Calculated properties

At the r²SCAN on HSE06 geometries level, a defect pair of a Be dopant on a B site and a C dopant on a N site in hexagonal BN (at the measured lattice, charge 0, spin 1, about C2v symmetry, nucleus: B with 3 N at 1.44 to 1.45 Å, 3.74 Å from the atom with the most spin, mean of 2 alike) (remark: the ground state is unsure) shows a C_Q(¹¹B) of 3.73 MHz and an integrated spin magnetization in the atom's Voronoi volume of 0.009 electrons.